Si solute atom in the [001]-tilt Σ5 (310) symmetric grain boundary of bcc W, substituting on the most open W site, one solute atom per 0.79 nm²; r²SCAN (remark: this method missed its lab check); E$_{seg}$ vs. substitutional solute in bulk W (E$_{seg}$ < 0: segregation favored) -0.45 eV
F at the W(110)/TiN(111) coincidence interface with N-terminated TiN, one solute atom per 0.99 nm², matched at 14:13 surface cells, rotated by 0.8°, TiN strained by 0.8% and -2.2%; r²SCAN (remark: not checked against measurements; an idealized interface, with no sites tried inside the TiN); solute segregation energy to the lowest-energy site from a substitutional site in bulk W (negative if bound) -3.81 eV